First-principles data

MgTa₂B₆ (space group R-3m) was studied in PBE, where its atomic volume equals 9 Å³ per atom.

Within r2SCAN, Na₂TcO₃ (space group C2/m) is found to have an atomic volume of 11 Å³ per atom.